First-principles data

With rev-vdW-DF2 on r2SCAN+rVV10 geometries, we obtain for one Fe atom on a free-standing octahedral (1T) SnS$_{2}$ monolayer missing one S atom from the upper face and a nearest S atom from the lower face (remark: the same calculation in r2SCAN+rVV10 missed its lab check) an energy relative to the free atom (at the transition state for passing through) of -2.70 eV and an energy relative to an adatom on the pristine sheet (at the transition state for passing through) of 1.18 eV.
With PBE0-D3(BJ)//ωB97X-D3(BJ), we obtain for the electron-induced dipolar dissociation of gaseous ZrF$_{2}$(OH)$_{2}$ into F⁻ and ZrF(OH)$_{2}$⁺ (remark: not checked against measurements) a thermochemical threshold energy at 0 K of 10.14 eV.
Calculations on the reaction AlBr* + F* + SiBr4(g) → AlBr2* + SiFBr3(g) at a top Al atom (originally bonded to 4 F and 2 O) on amorphous AlOF (in a rebuilt form of the surface, 1.39 nm² cell) with r2SCAN+rVV10 (remark: not checked against measurements; a state may be metastable; one site of one small amorphous model) yield a reaction energy of the ligand's uptake of -0.01 eV.
Calculations on the reaction O-H* + HfCl4 → O-HfCl3* + HCl at a full inhibitor layer of bis(dimethylamino)dimethylsilane (bound by SiMe2(NMe2)2 + H* → SiC4H12N* + C2H7N; 0.7 per nm²) on SiOCH, modeled as methylated amorphous SiO$_{2}$ with 2.8 Si-CH$_{3}$ and 1.4 OH per nm² (1.45 nm² cell, gas at 10 Pa) with transition-state theory on optB88-vdW//r2SCAN+rVV10 (remark: not checked against measurements; one patch of a glass that a learned potential made; the slab may have a lower form; with estimated vibrations) yield a Arrhenius activation energy of the reaction from the adsorbed state (250 °C) of 0.58 eV, a log10 of the rate constant of the reaction from the adsorbed state in s⁻¹ (250 °C) of 7.0, a log10 of the reverse rate constant in s⁻¹ (250 °C) of 8.9, a Arrhenius activation energy of desorption of the gaseous product (250 °C) of 0.29 eV, a log10 of the rate constant of desorption of the gaseous product in s⁻¹ (250 °C) of 11.1 and a log10 of the reaction probability per collision (250 °C) of -4.2.
Calculations on a surface Si atom (bonded to 3 Si, and to Ga of the adsorbate; 0.4 Å below the adsorbate-free surface's top heavy atom) beside intact adsorbed GaCl3 on p(2×2) asymmetric-dimer reconstruction of clean Si(100) (coverage 0.85 per nm²) with HSE06 ΔSCF on r2SCAN+rVV10 geometries (remark: its lab check passed, but had no case like this; partly dissociated, with a bond stretched by over 18%; at best metastable, as a reacted form is lower) yield a core-level Si 2p3/2 binding energy (from the vacuum level of the adsorbate-free surface, calibrated to one measured line) of 104.89 eV and a core-level Si 2p3/2 binding-energy shift (relative to the substrate's own line) of 0.60 eV.
With HSE06 on r2SCAN geometries, we obtain for a Zn atom (bonded to 4 O; 3.31 Å from the defect) at an O vacancy (charge 0; the missing O was bonded to 1 In, 1 Ga and 2 Zn; nearest metals Zn at 1.4 Å, Zn at 1.7 Å, In at 2.3 Å, Ga at 2.7 Å and Ga at 3.1 Å) in a-InGaZnO$_{4}$ model prepared by cooling at 3 K/ps (remark: such values missed their lab check; a learned potential made the glass; includes a lasting rearrangement of the glass) a quadrupole coupling C_Q of ⁶⁷Zn of -28.4 MHz.
With transition-state theory on optB88-vdW//r2SCAN+rVV10, we obtain for the reaction HfCp(NMe2)3 → Hf(C5H5)(NMe2)2* + NMe2* (HfCp(NMe2)3 = (cyclopentadienyl)tris(dimethylamido)hafnium) at a full inhibitor layer of 1-hexyne (bound by BuCCH → C6H9* + ½ H2; 5.4 per nm²) on bare W(110) surface (1.48 nm² cell, gas at 10 Pa) (remark: not checked against measurements; from a constrained structure, not a true saddle; the final products' energy is unknown; with estimated vibrations) a log10 of the net rate per site in s⁻¹, ignoring competing reactions (150 °C) of -115.0, a log10 of the net rate per site in s⁻¹, ignoring competing reactions (250 °C) of -94.3 and a log10 of the net rate per site in s⁻¹, ignoring competing reactions (350 °C) of -80.3.
Calculations on the gas-phase dissociative ionization e⁻ + Ti(NMe2)(OH)3 → Ti(OH)3 + NMe2⁺ + 2 e⁻ with ωB97M-V//ωB97X-D3(BJ) (remark: not checked against measurements; a ground state's spin is unsure; the ion is taken intact, though it has a lower isomer) yield a thermochemical threshold energy at 0 K of 11.67 eV.